Simulation summary

| formula | space group | system | functional | V/N [Å^3/atom] |
|---|---|---|---|---|
| ScInN2 | R-3m | - | PBEsol | 12.0 |
| Pr2V2O7 | Fd-3m | - | PBEsol | 11.7 |
| Pb2TaSnO6 | P4/mmm | - | r2SCAN | 13.8 |
| Mg2PCl | R3m | - | SevenNet-l3i5+D3(BJ) (machine-learned potential) | 23.9 |
| ZnAl2CSi | P3m1 | at 3 GPa | LAK | 16.2 |
| CdZnSe2 | P-4m2 | biaxial ε_∥ = +3%, (001) plane | Stillinger-Weber (force field) | 25.9 |
| La2BiAlO6 | P4/mmm | - | r2SCAN | 14.1 |
| HfSn3S8 | P2/m | - | PBE+D3(BJ) | 22.4 |